DFT results

* monoclinic Sc$_{4}$Al$_{3}$N$_{7}$ (C2/m), V$_{\mathrm{Al}}$[0] center (site 2 of 2), 42-atom cell, from the pure elements: r²SCAN defect formation energy 8.48 eV
* orthorhombic HfSiC$_{2}$ (Pmc2$_{1}$), Si$_{\mathrm{Hf}}$[0] center, 32-atom cell, from the pure elements: SevenNet-0 (machine-learned potential) (remark: doubtful: it relaxed to a cell whose proportions differ from the given one's by over 8%) defect formation energy 0.71 eV
* cubic WFe$_{4}$Al (F$\bar{4}$3m), Al$_{\mathrm{W}}$[0] center, 24-atom cell, from the pure elements: WC (remark: doubtful: it includes the strain energy of another functional's geometry) defect formation energy -0.57 eV
* orthorhombic ordered Ta$_{0.5}$Nb$_{0.5}$W$_{3}$ (Cmmm), V$_{\mathrm{Nb}}$[0] center, 32-atom cell, from the pure elements: PET-OMat-S (machine-learned potential) defect formation energy 4.47 eV
* rhombohedral Sr$_{3}$Rh$_{2}$Cu (R$\bar{3}$c), V$_{\mathrm{Sr}}$[0] center, 24-atom cell, from the pure elements: GGA-PBEsol defect formation energy 2.35 eV
* Hf3TaC2N2 (Cmmm), neutral Ta vacancy, 32-atom cell, from the pure elements: vdW-DF3-opt1 (remark: doubtful: it includes the strain energy of another functional's geometry) defect formation energy 2.67 eV
* Ru2CoNi (P-6m2), neutral Ni-on-Ru antisite, 36-atom cell, from the pure elements: r²SCAN defect formation energy -0.16 eV
* orthorhombic Sr$_{7}$Pd$_{2}$Ag$_{2}$ (Imm2), V$_{\mathrm{Sr}}$[0] center (next to 3 Ag and 2 Pd), 33-atom cell, from the pure elements: r²SCAN (remark: doubtful: a label or description may not fit the structure that was computed) defect formation energy 1.19 eV
* monoclinic MgCd$_{3}$S$_{3}$Te (Cm), V$_{\mathrm{S}}$[0] center (site 4 of 6), 32-atom cell, from the pure elements: HSE (remark: doubtful: it includes the strain energy of another functional's geometry) defect formation energy 2.80 eV
* triclinic Ta$_{2}$Ru$_{5}$Al$_{3}$ (P$\bar{1}$), Al$_{\mathrm{Ru}}$[0] center (site 2 of 3), 30-atom cell, from the pure elements: PET-MAD-S 1.6 (machine-learned potential) defect formation energy 1.18 eV
* orthorhombic Hf$_{2}$ZrTiSi$_{8}$ (C222), V$_{\mathrm{Hf}}$[0] center, 24-atom cell, from the pure elements: r²SCAN defect formation energy 4.27 eV
* trigonal Sc$_{3}$URe$_{8}$ (P3m1), Re$_{\mathrm{Sc}}$[0] center (next to 12 Re, 1 Sc and 3 U), 36-atom cell, from the pure elements: r²SCAN (remark: doubtful: it includes the strain energy of another functional's geometry) defect formation energy 2.49 eV
* monoclinic ordered Sn$_{0.0625}$Ge$_{0.0625}$Si$_{0.875}$ (Cm), Cu$_{\mathrm{i}}$[0] center, 48-atom cell, from the pure elements: GGA-PBEsol defect formation energy 1.15 eV
* tetragonal Nb$_{2}$AlSb$_{3}$ (P$\bar{4}$m2), He$_{\mathrm{i}}$[0] center, 24-atom cell, from the pure elements: OFR2 (remark: doubtful: it includes the strain energy of another functional's geometry) defect formation energy 2.61 eV
* tetragonal YCoGe (P4/nmm), V$_{\mathrm{Y}}$[0] center, 24-atom cell, from the pure elements: SevenNet-l3i5 (machine-learned potential) defect formation energy 2.67 eV
* rhombohedral CrTi$_{2}$NbN$_{4}$ (R3m), V$_{\mathrm{N}}$[0] center (next to 6 Ti), 32-atom cell, from the pure elements: SevenNet-l3i5 (machine-learned potential) defect formation energy 2.39 eV